Calculated properties

## SnS in Imm2, #44, +2.4% biaxial strain in the (010) plane
WC results
calculated band gap Eg: 0.4 eV
measured: unstrained SnS (Pnma): band gap 1.1 eV

## AsSbSeTe₂ in C2/m, #12
PBE+D3(BJ) results
ρ_calc: 6.346 g cm⁻³
mean NN distance: 2.831 Å
lattice parameter a: 19.40 Å
unit-cell edge length b: 4.071 Å
cell parameter along the c axis: 7.084 Å
conventional unit cell angle β: 96.68 deg

## GeSi₃O₈ in P321, #150, P321 order with 12% unlike pairs
PBE results
enthalpy of formation: -2.5 eV per atom

## Cu₃In₅ in Pm, #6, -1.5% biaxial strain in the (001) plane, other dimensions held
PBE results
DOS near EF (about ±0.2 eV): 0.333 states/eV per atom